Simulation summary

Task: estimate the MACE-MPA-0 (machine-learned potential) result for the copper gallium chloride CuGaCl₄ (space group #82).
Answer: c44 6.16 GPa, Poisson's ratio νH in the Hill approximation 0.219, longitudinal wave velocity of the polycrystalline aggregate 2.237 km/s, transverse acoustic velocity vT in polycrystalline form 1.342 km/s and Debye temperature (elastic) 143.5 K